| Crystal | Space group | System | Functional | Remark | Result |
|---|---|---|---|---|---|
| Y$_5$Ge$_2$O$_{12}$ | C2/m | O-site S ($\mathrm{S_{O}}$) (site 3 of 4), 1/24 substitution | DFT-PBEsol | doubtful: the cells may differ in a second way, such as a distortion that only some of them made, so their differences needn't come from the stated change | ⟨d$_{NN}$⟩ (dopant site, 4-fold coordination) 2.387 angstrom |
| (101) AlTlPo$_2$ surface | I4/mcm | 5.4 Å thin film | DFT (LDA) | - | surface energy 0.26 J/m² |
| Ti2IrRhNi2Al2 | P-4m2 | neutral Al vacancy, 32-atom cell, from the pure elements | DFT-HSE06 | doubtful: it includes the strain energy of another functional's geometry | ΔE$_f$ 3.22 eV |
| Ga$_2$YLaO$_6$ | R32 | - | DFT-PBEsol | - | m$_e$* 0.51 m0 |
| PdRuF6 | R-3 | (10-10) surface, 7.2 Å film | optB88-vdW | doubtful: it includes the strain energy of another functional's geometry | surface energy 1.11 J/m² |
| MgCd3Te4 | Amm2 | Bi substituting for Te (next to 2 Cd and 2 Mg), 1 in 16 | DFT-r2SCAN | - | a-axis length 4.585 angstrom; unit-cell parameter b 9.236 angstrom; lattice parameter c 13.24 angstrom; ⟨d$_{NN}$⟩ (dopant site, 4-fold coordination) 2.861 angstrom; ΔV/V (per-atom volumes) 0.469 % |
| ordered Zn$_{0.375}$Cd$_{0.625}$S | Cm | - | DFT-PBEsol | - | average volume per atom 22.6 A^3/atom |
| Sn$_4$AgSb$_5$ | I4/mmm | neutral Ag-on-Sn antisite ($\mathrm{Ag_{Sn}}$) (site 1 of 2), relative to the pure elements, supercell of 50 atoms | DFT-r2SCAN | doubtful: the cells may differ in a second way, such as a distortion that only some of them made, so their differences needn't come from the stated change | ΔE$_f$ 0.25 eV |
| Al$_4$VO$_7$ | Cmcm | neutral vacant Al site ($\mathrm{Va_{Al}}$) (site 2 of 2), 48-atom host supercell | r2SCAN+D3(BJ) | - | total spin magnetic moment of the cell 9 μB; maximum local spin moment 2.381 μB |
| Nb8Ir | I4/mmm | (100) surface, 19.4 Å film | DFT-HSE06 | - | workfunction 3.62 eV |
| (110) AlWO$_4$ surface | C2/m | 14.5 Å thin film | MS0 | - | CBM depth below vacuum 4.52 eV |
| Nb4AlB | P4/mcc | - | vdW-DF2 | doubtful: it includes the strain energy of another functional's geometry | formation energy per atom -0.30 eV per atom |